* Al(N(CH3)3) adsorbed on Al/Co-terminated CoAl(110): rev-vdW-DF2 shortest interfacial Al–Co bond, adsorbate Al to surface Co 2.26 Å, shortest bond from adsorbate Al to surface Al 2.69 Å, Al-N bond length of the adsorbed species 2.03 Å, C-N bond length of the adsorbed species 1.49 Å
* adsorbed AlCl3 on clean CoSi2(111) with a Si–Co–Si triple layer as the outermost layer, molecularly adsorbed at 0.91 per nm²: rev-vdW-DF2 closest bonding distance of adsorbate Al to surface Co 2.38 Å